Simulation summary

Q: What does HSE06 give for the point defect Si(Hf) in monoclinic HfO2 (charge -1, spin 1/2, about C1 symmetry, nucleus: Hf with 7 O at 2.03 to 2.24 Å, 3.46 Å from the atom with the most spin) (remark: the isotropic part lacks core polarization)?
A: The principal component of A(¹⁷⁷Hf) with the smallest absolute value is 14.2 MHz, the intermediate-magnitude principal value of the ¹⁷⁷Hf hyperfine tensor is 14.5 MHz and the ¹⁷⁷Hf principal hyperfine coupling constant (largest in magnitude) is 17.2 MHz.

Q: What does HSE06 give for the point defect Fe(Hf) in HfZrO4 (space group Pc) (polar orthorhombic phase, Hf and Zr in alternate (001) planes, charge 0, spin 3, about C1 symmetry, nucleus: Hf with 7 O at 2.02 to 2.31 Å, 4.0 Å from the atom with the most spin) (remark: hardly checked against measurements for such a metal; a lower, rearranged state exists; the isotropic part lacks core polarization)?
A: The principal component of A(¹⁷⁷Hf) with the smallest absolute value is -1.92 MHz, the intermediate-magnitude principal value of the ¹⁷⁷Hf hyperfine tensor is -2.01 MHz and the ¹⁷⁷Hf principal hyperfine coupling constant (largest in magnitude) is -2.06 MHz.